First-principles data

At the DFT-r2SCAN level, the (100) surface of ScCoGe (space group Pnma) (ending in Sc over Co) shows an E_surf of 1.87 J/m^2.

At the r2SCAN+rVV10 level, Li2SeI6 (space group R-3) shows a ΔE_f of -0.59 eV per atom.

According to DFT-r2SCAN, the (20-21) surface of ZrFe6P4 (space group P-6m2) (ending in P over 2 P) has a work function of 4.52 eV.

At the DFT-HSE06 level, a F atom occupying an O lattice site in Ba4O5Sr (space group I4/m, tetragonal) (2b site (0, 0, 0.5)) shows an E(0/+) - E_VBM of 3.49 eV and an E_CBM - E(0/+) of 0.00 eV.